DFT results

When BaBeGeO₄ (Cm, No. 8) (using the BaBeSiO₄ cell parameters) is calculated with r²SCAN, the orientationally averaged electronic relative permittivity εr,∞ is 3.047 and the directionally averaged long-wavelength refractive index is 1.746. When MgZn2O3 (I4/mmm) (+1.5% biaxial strain in the (001) plane) is calculated with WC, the E(ε) − E(0) is 3.854 meV/atom and the mean biaxial stress (tension positive) is 4.215 GPa. We ran PBEsol on ordered Sn₀.₂₅Ge₀.₁₂₅Si₀.₆₂₅ (P3m1, No. 156) and found that its elastic constant C33 is 163.6 GPa, its elastic constant C44 is 35.29 GPa, its Poisson's ratio νH in the Hill approximation is 0.261, its empirical-model Hv is 6.063 GPa, its polycrystalline longitudinal sound velocity is 5.605 km s⁻¹ and its aggregate shear-wave velocity VS is 3.187 km s⁻¹. We ran PET-OMat-S (machine-learned potential) on intermetallic WZnAl₂ (I4̄m2, No. 119) (ε_biax = +2% in the (001) plane) and found that its volume is 15.3 Å3/atom.